According to r2SCAN+rVV10, monoclinic GeKS4Y (space group P21, No. 4) (at T = 300 K) has a median group velocity of heat-carrying phonons along the direction of lowest thermal conductivity of 1.3 km s⁻¹ and a median lifetime of the phonons responsible for heat conduction along the hardest heat-flow direction of 8.2 ps.

According to r²SCAN, La3UO6Cl3 (space group P63/m) (at 600 K) has a median group velocity of heat-carrying phonons along the direction of highest thermal conductivity of 1.8 km s⁻¹ and a median lifetime of heat-carrying phonons along the direction of highest thermal conductivity of 1.7 ps.

According to r²SCAN, trigonal O12Rb2TeW3 (space group P31c, No. 159) (at T = 300 K) has a median group velocity of heat-carrying phonons along the direction of highest thermal conductivity of 1.4 km s⁻¹ and a median lifetime of heat-carrying phonons along the direction of highest thermal conductivity of 3.2 ps.

According to r²SCAN, orthorhombic BaCuErS3 (space group Cmcm, No. 63) (at T = 600 K) has a median group velocity of heat-carrying phonons along the direction of lowest thermal conductivity of 1.5 km s⁻¹ and a median lifetime of the phonons responsible for heat conduction along the hardest heat-flow direction of 7.7 ps.